{"compound": "Rb2SBr4", "space_group": "I4/mmm", "method": "DFT-PBEsol", "electron effective mass m* [mₑ]": 0.64}
{"compound": "silver thioarsenate (Ag3AsS4)", "space_group": "Pmn2_1", "system": "shear strain of +2.25% between the [100] and [010] directions", "method": "DFT-r2SCAN", "remark": "doubtful: the cell may not be fully relaxed", "electron effective mass m* [mₑ]": 0.17}
{"compound": "Br4I2K2Ti", "space_group": "C2/m", "method": "DFT (LDA)", "remark": "doubtful", "electron effective mass m* [mₑ]": 1.18}
{"compound": "Ge5NiPt4Ti5", "space_group": "R3m", "method": "revTPSS", "electron effective mass m* [mₑ]": 1.98}
{"compound": "AlMgNO", "space_group": "Pmc2_1", "method": "DFT-PBEsol", "electron effective mass m* [mₑ]": 0.29}
{"compound": "Ge2HfO8Si", "space_group": "Cmmm", "method": "LAK", "electron effective mass m* [mₑ]": 0.37}
{"compound": "NiAs-type magnesium telluride", "space_group": "P6_3/mmc", "system": "+1.5% (0001) biaxial strain", "method": "DFT-HSE06", "electron effective mass m* [mₑ]": 0.27}
{"compound": "Ga3AlSe2S2", "space_group": "P3m1", "method": "r2SCAN+D3(BJ)", "electron effective mass m* [mₑ]": 0.51}
{"compound": "AuGeInSe4", "space_group": "I-4", "system": "in the unit cell of AgInGeSe4", "method": "MS2", "electron effective mass m* [mₑ]": 0.11}
{"compound": "C8H5ClN4", "space_group": "P-1", "system": "at 4.5 GPa", "method": "vdW-DF3-opt2", "remark": "doubtful: the cell isn't fully relaxed", "electron effective mass m* [mₑ]": 1.10}
{"compound": "B2Ga2P3Sb", "space_group": "R3m", "system": "+4.5% (0001) biaxial strain", "method": "DFT-r2SCAN", "electron effective mass m* [mₑ]": 0.17}
{"compound": "iron digermanide (FeGe2)", "space_group": "P4_2/mnm", "method": "rSCAN", "remark": "doubtful: the gap is so narrow that the bands may be inverted", "electron effective mass m* [mₑ]": 1.09}
{"compound": "Bi2OS2", "space_group": "P4/nmm", "system": "at 2 GPa", "method": "vdW-DF-cx", "electron effective mass m* [mₑ]": 0.22}
{"compound": "BaO3Sr3", "space_group": "Imm2", "method": "DFT-r2SCAN", "remark": "doubtful", "electron effective mass m* [mₑ]": 0.34}
{"compound": "Ca3SiN3", "space_group": "R-3", "method": "TASK", "electron effective mass m* [mₑ]": 1.16}
{"compound": "BaSrAg2Sb2", "space_group": "P-3m1", "method": "DFT-r2SCAN", "remark": "doubtful: the gap is so narrow that the bands may be inverted", "electron effective mass m* [mₑ]": 0.29}
{"compound": "FMgPPb", "space_group": "P4/nmm", "method": "SCAN+rVV10", "electron effective mass m* [mₑ]": 0.60}
{"compound": "trisodium phosphate (Na3PO4)", "space_group": "I-42m", "method": "DFT-PBEsol", "electron effective mass m* [mₑ]": 0.50}
{"compound": "Br6Cs2KY", "space_group": "Fm-3m", "system": "+2.4% (001) biaxial strain", "method": "DFT-HSE06", "electron effective mass m* [mₑ]": 0.38}
{"compound": "AgO2Y", "space_group": "P6_3/mmc", "method": "DFT-r2SCAN", "electron effective mass m* [mₑ]": 0.62}
{"compound": "CHN5O3", "space_group": "Cc", "system": "-2.4% strain applied along the [001] axis", "method": "r2SCAN+rVV10", "remark": "doubtful", "electron effective mass m* [mₑ]": 7.41}
{"compound": "C8H26Al2N4", "space_group": "P-1", "system": "at 4.5 GPa", "method": "HSE06+D3(BJ)", "electron effective mass m* [mₑ]": 1.34}
{"compound": "C12H12CrO6", "space_group": "R3", "system": "at 1.5 GPa", "method": "r2SCAN+rVV10", "remark": "doubtful: the result may have an error that comes from the set-up or the analysis", "electron effective mass m* [mₑ]": 4.18}
{"compound": "In3La2S6Y", "space_group": "C2/m", "system": "+0.75% (010) biaxial strain", "method": "DFT-HSE06", "remark": "doubtful", "electron effective mass m* [mₑ]": 0.83}